Q: What does r2SCAN (CP2K, on a learned potential's structure) give for a Σ3(112) grain boundary in Mo with S in hole 1 and C in hole 2 and C in hole 3, in a 3-fold cell?
A: The specific resistance γ$_{R}$ is 1.290 fΩ m².

Q: What does PET-MAD (a learned potential) give for a Σ5(210) grain boundary in Rh with S at interstitial site 1 and a vacancy at the tight site?
A: The segregation energy per defect is -1.97 eV and the excess volume is 0.829 Å.

Q: What does BEEF-vdW (VASP) give for oxygen adsorbed on Pt(111) after dosing 1000 L O$_{2}$ at 300 K?
A: The incremental adsorption energy per atom for the last O atoms is -0.955 eV and the average adsorption energy per O atom is -0.943 eV.

Q: What does PET-MAD (a learned potential) give for O/Na(110) at +0.8% strain?
A: The O adsorption energy at 1/4 ML coverage is -4.14 eV, the differential O adsorption energy from 1/4 to 1/2 ML is -4.21 eV, the differential O adsorption energy from 1/2 to 1 ML is -4.33 eV and the out-of-plane O vibration frequency at 1/4 monolayer is 258 cm⁻¹.

Q: What does r2SCAN (VASP) give for atomic oxygen on the Al monolayer supported on Ir/Re(0001) at a strain of +6%?
A: The O adsorption energy at 1/4 ML coverage is -4.89 eV, the differential O adsorption energy from 1/4 to 1/2 ML is -5.04 eV, the differential O adsorption energy from 1/2 to 1 ML is -5.32 eV and the out-of-plane O vibration frequency at 1/4 monolayer is 472 cm⁻¹.

Task: estimate the PET-MAD (a learned potential) result for a (10-13) grain boundary in Ru, second form, with C in hole 2 and S for its tight atom.
Answer: segregation energy per defect -0.478 eV, boundary energy γ 0.228 J/m2 and excess volume 0.832 Å

Task: estimate the r2SCAN (VASP, relaxed, k points: 4) result for a-Ti$_{0.50}$Si$_{0.50}$/Si (contact sample 14, dopant: As_Si, plane 2, site 1, NN: 4 Si).
Answer: segregation energy E$_{seg}$ from the bulk -0.631 eV, change in n-type Schottky barrier height -0.0994 eV and dopant-induced volume change 0.202 Å3

Q: What does PET-MAD (a learned potential) give for the O-segregated Σ13(510) molybdenum grain boundary (interstitial position 1)?
A: The segregation energy per defect is -2.18 eV, the boundary energy γ is 0.304 J/m2 and the excess volume is 0.255 Å.

Task: estimate the CCSD(T) at the basis limit result for H$_{3}$C–SnH$_{3}$ bond insertion by CBrI.
Answer: E(TS) − E(separated reactants) for insertion 31.44 kJ mol⁻¹, net energy change from reactants to products -305.23 kJ mol⁻¹ and singlet-triplet energy difference of the attacking reactant 58.17 kJ mol⁻¹

Q: What does PET-MAD (a learned potential) give for O/Ag(111) at -4% strain?
A: The O adsorption energy at 1/4 ML coverage is -1.19 eV, the differential O adsorption energy from 1/4 to 1/2 ML is 0.123 eV, the differential O adsorption energy from 1/2 to 1 ML is 1.36 eV and the out-of-plane O vibration frequency at 1/4 monolayer is 413 cm⁻¹.

Task: estimate the r2SCAN (VASP, relaxed) result for a substitutional tin impurity at the amorphous-Ti$_{0.50}$Si$_{0.50}$-on-Si contact (sample 23, atomic plane 1, Si site 2, first shell of 3 Ti and 3 Si).
Answer: segregation energy E$_{seg}$ from the bulk -0.227 eV, change in n-type Schottky barrier height 0.0526 eV and dopant-induced volume change 7.82 Å3

Task: estimate the PET-MAD (a learned potential) result for O$_{2}$ on 1 ML Cu/Ru(0001) with 3/8 ML coadsorbed oxygen (distant from the pair).
Answer: O$_{2}$ dissociation barrier 0.00 eV and dissociative adsorption energy of O$_{2}$ -2.60 eV

Q: What does PET-MAD (a learned potential, grain ang: 18, relaxed ang: 12) give for a Σ3(110) twist grain boundary in Mo with S substituted at both the loose site and the tight site?
A: The segregation energy per defect is -1.33 eV and the excess volume is 1.08 Å.

Task: estimate the HSE06 + spin-orbit coupling result for Al for Si in plane 4 (site 4, with 4 Si as neighbours) at a contact of amorphous Ti0.50Si0.50 on Si, sample 9.
Answer: segregation energy E$_{seg}$ from the bulk -1.22 eV and change in n-type Schottky barrier height 0.660 eV

Task: estimate the OrbMol (a learned potential, on PBE0 structures) result for molecular H$_{2}$(H$_{3}$C)Si-OSi(OH)$_{3}$.
Answer: D(Si–O) 5.821 eV and reaction energy with an F atom -0.598 eV

Q: What does DFT (r2SCAN) give for a substitutional indium impurity at the amorphous-Ti$_{0.50}$Si$_{0.50}$-on-Si contact (sample 4, atomic plane 2, Si site 4, first shell of 1 Ti and 4 Si)?
A: The dopant-induced volume change is 4.51 Å3, the residual ΔE after dopant removal is 0.00051 eV and the residual volume change after dopant removal (absolute value) is 0.092 Å3.

Task: estimate the a tunnelling model on HSE06 (our DFT code, unrelaxed) result for B in a void of the film (site 3, with 3 Ti, 4 Ge and 1 Si as neighbours) at a contact of amorphous Ti0.50(Si,Ge)0.50 on Si0.5Ge0.5, sample 16.
Answer: base-10 logarithm of the contact resistivity in Ω·cm² -8.97

Q: What does r2SCAN (VASP, relaxed) give for Ga replacing Si in atomic layer 3 of the interface between amorphous Ti$_{0.50}$(Si,Ge)0.50 and Si$_{0.5}$Ge$_{0.5}$ (site 1, coordinated to 3 Ge and 1 Si, wide sample 7)?
A: The segregation energy E$_{seg}$ from the bulk is -0.197 eV, the change in n-type Schottky barrier height is 0.225 eV and the dopant-induced volume change is 0.219 Å3.

Task: estimate the kinetic Monte Carlo on r2SCAN (our DFT code) result for oxygen adsorbed on Mo(110) after dosing 30 L O$_{2}$ at 450 K.
Answer: O* coverage 0.46 ML

Q: What does PET-MAD (a learned potential) give for the O-Al-O migration pathway of H in non-crystalline SiO$_{2}$ with Al in place of Si⁴⁺ (structural model A, 123° and 154° Si-O-Si angles around site 12)?
A: The final-state energy relative to the initial state of the hop is 0.372 eV and the migration energy is 0.782 eV.

Task: estimate the r2SCAN (VASP, relaxed) result for substitutional Ga on Si site 5 (6 Ti and 3 Si neighbors) in the film of the amorphous Ti$_{0.50}$Si$_{0.50}$/Si contact (sample 2).
Answer: segregation energy E$_{seg}$ from the bulk -0.352 eV, change in n-type Schottky barrier height 0.000972 eV and dopant-induced volume change 0.517 Å3

Q: What does PET-MAD (a learned potential) give for a Σ11(113) grain boundary in Cu with C at interstitial site 1 (4-fold supercell)?
A: The segregation energy per defect is -0.714 eV, the boundary energy γ is 0.0733 J/m2 and the excess volume is 0.200 Å.

Task: estimate the PET-MAD (a learned potential) result for the N jump between two O neighbors of Si⁴⁺ in Si(111)/SiO$_{2}$ interface model A (site 40, Si-O-Si bond angles of 162° and 120°).
Answer: final-state energy relative to the initial state of the hop 0.875 eV and migration energy 2.22 eV

Q: What does OrbMol (a learned potential, on PBE0 structures) give for H$_{3}$Si–PH$_{2}$ bond insertion by SiF$_{2}$?
A: The entrance-channel well depth is 14.69 kJ mol⁻¹, the E(TS) − E(separated reactants) for insertion is 114.17 kJ mol⁻¹ and the net energy change from reactants to products is -112.53 kJ mol⁻¹.